DFT results

r²SCAN predicts that Ti<sub>2</sub>Pd<sub>3</sub>Cu<sub>3</sub> (R32) has an interband ε<sub>2</sub> at 3 eV of 21 and an interband ε<sub>2</sub> at 5 eV of 7.9.

r²SCAN predicts that BaCoP (Cmce) has a stiffness coefficient c<sub>44</sub> of 79.5 GPa, a stiffness coefficient c<sub>55</sub> of 16.3 GPa and a stiffness coefficient c<sub>66</sub> of 16.3 GPa.

r²SCAN+rVV10 predicts that In₂UI₄Cl₂ (C2/m) has an effective electron mass at 24° to the [101] direction of 2.5 m_0, an electron effective mass along [010] of 4.9 m_0 and an effective electron mass at 14° to the [10−1] direction of 30 m_0.

r²SCAN gives SrEuCu<sub>2</sub>Se<sub>2</sub>F<sub>2</sub> (P4mm) a volume per atom of 17.9 Å³/atom.